Simulation summary

Q: What does r2SCAN give for Y5MgAl3 [P63/mcm]?
A: The spectral position of the reflectivity minimum is 390 nm and the minimum reflectance of the dip is 43 %.

Task: estimate the r2SCAN result for RuB [Immm].
Answer: spectral position of the reflectivity minimum 550 nm and minimum reflectance of the dip 37 %

Task: estimate the r2SCAN result for Sc4Ge2C [I4/mmm, no. 139].
Answer: spectral position of the reflectivity minimum 400 nm and minimum reflectance of the dip 39 %

Q: What does r2SCAN give for Ga3AuCa3Ge2 [P-62m, no. 189]?
A: The spectral position of the reflectivity minimum is 690 nm and the minimum reflectance of the dip is 56 %.

Q: What does r2SCAN give for TiNi2Si [P6_3/mmc, no. 194]?
A: The spectral position of the reflectivity minimum is 700 nm and the minimum reflectance of the dip is 44 %.

Task: estimate the r2SCAN+rVV10 result for Ag2CuAlTe4 [I-4].
Answer: spectral position of the reflectivity minimum 600 nm and minimum reflectance of the dip 4 %

Task: estimate the r2SCAN result for Rh3Sr4C5 [C2/m, no. 12].
Answer: spectral position of the reflectivity minimum 700 nm and minimum reflectance of the dip 32 %

Q: What does r2SCAN give for PbZn5Ce2 [Cmcm, no. 63]?
A: The spectral position of the reflectivity minimum is 480 nm and the minimum reflectance of the dip is 48 %.